Calculated properties

crystal & system & functional & remark & Wiberg bond index (WBI) for Pt–O(carboxyl) & lowest Wiberg index between platinum and an aqua ligand & max. WBI(Pt–OH2) \\
\hline
[Pt(C$_3$H$_2$O$_4$)(H$_2$O)$_2$](aq) & square planar, singlet, ligand bound by 2 carboxyl O; ligand, in any protonation state: malonate & ωB97M-V/SMD//B3LYP-D4 with no outer waters & a structure keeps a stray imaginary mode & 0.46 & 0.31 & 0.32 \\